crystal  case  method  remark  result
anatase TiO2 supercell of 8 formula units with 1 Ti replaced by Nd and 1 H added interstitially  lowest arrangement found, stress-free, space group P1, the ideal anatase cell's axes a ≤ b, single domain at 0 K and fixed strain  DFT (PBEsol)  the same calculation in r2SCAN+rVV10 missed its lab check; the cell is polar, so this may be a frozen ferroelectric's response  smallest principal component of the static permittivity tensor 25.9; intermediate principal value of the static permittivity tensor 37.1; maximum static dielectric eigenvalue ε_max 63.5
rutile TiO2 with 1 Be for Ti and 1 O vacancy in 8 formula units  lowest arrangement found, stress-free, space group P1, the ideal rutile cell's axes a ≤ b, single domain at 0 K and fixed strain  DFT (LDA)  the same calculation in r2SCAN+rVV10 missed its lab check; the cell is polar, so this may be a frozen ferroelectric's response; undoped rutile TiO2 comes out much too soft  smallest principal component of the static permittivity tensor 38.5; intermediate principal value of the static permittivity tensor 48.9; maximum static dielectric eigenvalue ε_max 53.9
rutile TiO2 supercell (8 formula units) with 2 Sc substituting for Ti and 2 F for O  lowest arrangement found, stress-free, space group P1, the ideal rutile cell's axes a ≤ b, single domain at 0 K and fixed strain  DFT (LDA)  the same calculation in r2SCAN+rVV10 missed its lab check; the cell is polar, so this may be a frozen ferroelectric's response; undoped rutile TiO2 comes out much too soft  smallest principal component of the static permittivity tensor 44.1; intermediate principal value of the static permittivity tensor 65.5; maximum static dielectric eigenvalue ε_max 66.2
(111)-oriented SrTiO3/SrZrO3 perovskite superlattice  1 and 1 cation planes in turn, stress-free, space group P21/c, pseudocubic axes a ≤ b ≤ c, single domain at 0 K and fixed strain  DFT (LDA)  the same calculation in r2SCAN+rVV10 missed its lab check; omits the quantum motion that keeps real SrTiO3 non-polar  smallest principal component of the static permittivity tensor 55.7; intermediate principal value of the static permittivity tensor 60.9; maximum static dielectric eigenvalue ε_max 70.1
perovskite-phase BaTiO3 with 1 magnesium and 2 tantalum co-substituted for titanium in every 8 formula units  lowest arrangement found, stress-free, space group Cm, pseudocubic axes a ≤ b ≤ c, single domain at 0 K and fixed strain  DFT (PBEsol)  the same calculation in r2SCAN+rVV10 missed its lab check; the cell is polar, so this may be a frozen ferroelectric's response  smallest principal component of the static permittivity tensor 53.8; intermediate principal value of the static permittivity tensor 73.0; maximum static dielectric eigenvalue ε_max 74.0
Zr-doped SrTiO3 perovskite (5 Zr replacing Ti per 8 f.u.)  one quasi-random cell, stress-free, space group P1, pseudocubic axes a ≤ b ≤ c, single domain at 0 K and fixed strain  DFT (LDA)  the same calculation in r2SCAN+rVV10 missed its lab check; the cell is polar, so this may be a frozen ferroelectric's response; omits the quantum motion that keeps real SrTiO3 non-polar  smallest principal component of the static permittivity tensor 41.3; intermediate principal value of the static permittivity tensor 47.7; maximum static dielectric eigenvalue ε_max 70.6
Zr-doped CaTiO3 perovskite (5 Zr replacing Ti per 8 f.u.)  one quasi-random cell, stress-free, space group P1, pseudocubic axes a ≤ b ≤ c, single domain at 0 K and fixed strain  r2SCAN+rVV10 with PBEsol's Born charges and ε∞  this method missed its lab check; the cell is polar, so this may be a frozen ferroelectric's response; r2SCAN+rVV10 overestimates undoped CaTiO3's permittivity  smallest principal component of the static permittivity tensor 34.3; intermediate principal value of the static permittivity tensor 44.3; maximum static dielectric eigenvalue ε_max 51.9
rutile TiO2 supercell (8 formula units) with 1 Ta substituting for Ti and 1 N for O  lowest arrangement found, stress-free, space group Cm, the ideal rutile cell's axes a ≤ b, single domain at 0 K and fixed strain  DFT (LDA)  the same calculation in r2SCAN+rVV10 missed its lab check; undoped rutile TiO2 comes out much too soft  smallest principal component of the static permittivity tensor 114; intermediate principal value of the static permittivity tensor 126; maximum static dielectric eigenvalue ε_max 165
Ba-doped SrTiO3 perovskite (1 Ba replacing Sr per 4 f.u.)  (111) film at 0% biaxial strain, space group Pm, pseudocubic axes a ≤ b ≤ c, single domain at 0 K and fixed strain  DFT (PBEsol)  the same calculation in r2SCAN+rVV10 missed its lab check; for one orientation of the dopants; the cell is polar, so this may be a frozen ferroelectric's response; omits the quantum motion that keeps real SrTiO3 non-polar  smallest principal component of the static permittivity tensor 90.9; intermediate principal value of the static permittivity tensor 182; maximum static dielectric eigenvalue ε_max 251
perovskite-phase BaZrO3  (111) film at 0% biaxial strain, space group C2/m, pseudocubic axes a ≤ b ≤ c, single domain at 0 K and fixed strain  r2SCAN+rVV10 with PBEsol's Born charges and ε∞  not checked against measurements; its symmetry isn't settled  smallest principal component of the static permittivity tensor 47.8; intermediate principal value of the static permittivity tensor 49.1; maximum static dielectric eigenvalue ε_max 49.2
Ruddlesden-Popper phase Sr4Ti3O10  (001) film at +0.5% biaxial strain, space group I4/mmm, the ideal Ruddlesden-Popper cell's axes a ≤ b, single domain at 0 K and fixed strain  r2SCAN+rVV10 with PBEsol's Born charges and ε∞  this method missed its lab check; functionals disagree on whether it's polar  smallest principal component of the static permittivity tensor 35.9; intermediate principal value of the static permittivity tensor 1300; maximum static dielectric eigenvalue ε_max 2020
TiO2 anatase  (101) film at -2% biaxial strain, space group C2/m, the ideal anatase cell's axes, single domain at 0 K and fixed strain  DFT (PBEsol)  the same calculation in r2SCAN+rVV10 missed its lab check  smallest principal component of the static permittivity tensor 26.1; intermediate principal value of the static permittivity tensor 44.5; maximum static dielectric eigenvalue ε_max 71.9
perovskite SrHfO3 with 1 Sr replaced by La and 1 O by N in a supercell of 8 formula units  lowest arrangement found, stress-free, space group Pm, pseudocubic axes a ≤ b ≤ c, single domain at 0 K and fixed strain  r2SCAN+rVV10 with PBEsol's Born charges and ε∞  this method missed its lab check  smallest principal component of the static permittivity tensor 27.5; intermediate principal value of the static permittivity tensor 30.2; maximum static dielectric eigenvalue ε_max 30.3
Al-doped, O-deficient anatase TiO2 (4 Al_Ti + 2 V_O in 16 f.u.)  lowest arrangement found, stress-free, space group P-1, the ideal anatase cell's axes a ≤ b, single domain at 0 K and fixed strain  DFT (LDA)  the same calculation in r2SCAN+rVV10 missed its lab check; a lower form of the anatase cell exists  smallest principal component of the static permittivity tensor 14.7; intermediate principal value of the static permittivity tensor 17.2; maximum static dielectric eigenvalue ε_max 22.3
rutile-type TiO2 with 1 Y and 1 Ta substituted on the Ti sublattice per 8-formula-unit cell  lowest arrangement found, stress-free, space group Cm, the ideal rutile cell's axes a ≤ b, single domain at 0 K and fixed strain  DFT (PBEsol)  the same calculation in r2SCAN+rVV10 missed its lab check; a very soft mode makes the permittivity uncertain along one axis; the cell is polar, so this may be a frozen ferroelectric's response; undoped rutile TiO2 comes out much too soft  smallest principal component of the static permittivity tensor 85.0; intermediate principal value of the static permittivity tensor 104; maximum static dielectric eigenvalue ε_max 385
rutile TiO2 with 1 Ti replaced by Pb and 2 interstitial hydrogen in a supercell of 8 formula units  lowest arrangement found, stress-free, space group Cm, the ideal rutile cell's axes a ≤ b, single domain at 0 K and fixed strain  r2SCAN+rVV10 with PBEsol's Born charges and ε∞  this method missed its lab check; undoped rutile TiO2 comes out much too soft  smallest principal component of the static permittivity tensor 17.4; intermediate principal value of the static permittivity tensor 38.5; maximum static dielectric eigenvalue ε_max 61.6
MgO in the rock-salt structure with Be occupying 1 of the 16 Mg sites in the cell  (111) film clamped to the lattice of VN, space group Cm, pseudocubic axes a ≤ b ≤ c, single domain at 0 K and fixed strain  DFT (PBEsol)  the same calculation in r2SCAN+rVV10 missed its lab check; r2SCAN+rVV10 misses the rise in permittivity seen in real (Be,Mg)O films  smallest principal component of the static permittivity tensor 9.25; intermediate principal value of the static permittivity tensor 9.40; maximum static dielectric eigenvalue ε_max 10.5
perovskite-phase SrTiO3  (111) film at 0% biaxial strain, space group R3c, pseudocubic axes a ≤ b ≤ c, single domain at 0 K and fixed strain  r2SCAN+rVV10 with PBEsol's Born charges and ε∞  this method missed its lab check; functionals disagree over twofold along one direction; functionals disagree on whether it's polar; the cell is polar, so this may be a frozen ferroelectric's response; its symmetry isn't settled; omits the quantum motion that keeps real SrTiO3 non-polar  smallest principal component of the static permittivity tensor 339; lower bound on the middle principal static permittivity 420; lower bound on the highest principal static permittivity 520
rutile-type TiO2 with 1 Al and 1 Ta substituted on the Ti sublattice per 8-formula-unit cell  lowest arrangement found, (110) film at 0% biaxial strain, space group Cm, the ideal rutile cell's axes a ≤ b, single domain at 0 K and fixed strain  DFT (LDA)  the same calculation in r2SCAN+rVV10 missed its lab check; for one orientation of the dopants; the cell is polar, so this may be a frozen ferroelectric's response; undoped rutile TiO2 comes out much too soft  smallest principal component of the static permittivity tensor 81.4; intermediate principal value of the static permittivity tensor 92.0; maximum static dielectric eigenvalue ε_max 143
rutile cell of 8 TiO2 formula units in which germanium replaces 7 of the titanium atoms  one quasi-random cell, stress-free, space group Immm, the ideal rutile cell's axes a ≤ b, single domain at 0 K and fixed strain  DFT (LDA)  the same calculation in r2SCAN+rVV10 missed its lab check; undoped rutile TiO2 comes out much too soft  smallest principal component of the static permittivity tensor 13.9; intermediate principal value of the static permittivity tensor 17.8; maximum static dielectric eigenvalue ε_max 22.0
perovskite SrTiO3 with 1 Sr replaced by La and 1 Ti by Al in a supercell of 4 formula units  lowest arrangement found, (111) film clamped to the lattice of SrRuO3, space group P1, pseudocubic axes a ≤ b ≤ c, single domain at 0 K and fixed strain  DFT (PBEsol)  the same calculation in r2SCAN+rVV10 missed its lab check; functionals disagree on how polar it is; for one orientation of the dopants; the cell is polar, so this may be a frozen ferroelectric's response; omits the quantum motion that keeps real SrTiO3 non-polar  smallest principal component of the static permittivity tensor 78.4; intermediate principal value of the static permittivity tensor 122; maximum static dielectric eigenvalue ε_max 192
perovskite-phase SrZrO3  (001) film at 0% biaxial strain, space group Pnma, pseudocubic axes a ≤ b, single domain at 0 K and fixed strain  r2SCAN+rVV10 with PBEsol's Born charges and ε∞  not checked against measurements  smallest principal component of the static permittivity tensor 31.6; intermediate principal value of the static permittivity tensor 35.2; maximum static dielectric eigenvalue ε_max 37.0
Hf-doped SrTiO3 perovskite (3 Hf replacing Ti per 8 f.u.)  one quasi-random cell, stress-free, space group P1, pseudocubic axes a ≤ b ≤ c, single domain at 0 K and fixed strain  DFT (LDA)  the same calculation in r2SCAN+rVV10 missed its lab check; the cell is polar, so this may be a frozen ferroelectric's response; omits the quantum motion that keeps real SrTiO3 non-polar  smallest principal component of the static permittivity tensor 64.0; intermediate principal value of the static permittivity tensor 95.7; maximum static dielectric eigenvalue ε_max 99.3
anatase-phase TiO2 in which 1 Ca and 2 Ta replace Ti atoms in a cell of 16 formula units  lowest arrangement found, stress-free, space group P1, the ideal anatase cell's axes a ≤ b, single domain at 0 K and fixed strain  DFT (LDA)  the same calculation in r2SCAN+rVV10 missed its lab check; the cell is polar, so this may be a frozen ferroelectric's response  smallest principal component of the static permittivity tensor 24.9; intermediate principal value of the static permittivity tensor 53.2; maximum static dielectric eigenvalue ε_max 84.9